First-principles data

Q: What does B3LYP-D4/C-PCM give for the first transition state in the aqueous cleavage of the Si-B bond of Si(OH)3-BH3⁻ (a cluster model of boron-doped silicon) by F⁻ (3 further explicit waters, etchant at 1 mol/L, dissociative path; at this point: H transfer) (remark: continuum solvation is poor at so high a charge)?
A: The internuclear distance of the scissile Si–B bond to the leaving group is 2.016 angstrom and the magnitude of the imaginary vibrational frequency is 370 cm-1.